First-principles data

## unsupported (100) nanosheet comprising 6 cationic layers of antipolar Pbca-HfO2, top and bottom surfaces each with 4 H2O added per 26 Å², Miller indices of the 10.0 × 5.2 × 5.0 Å cell
PBEsol on r2SCAN+rVV10 geometries results
remark: the same calculation in r2SCAN+rVV10 missed its lab check
surface energy σ (mean of both faces, relative to the crystal and free H2O at 0 K): -1.06 J/m^2
E_ads per H2O on the clean slab (negative if exothermic): -1.236 eV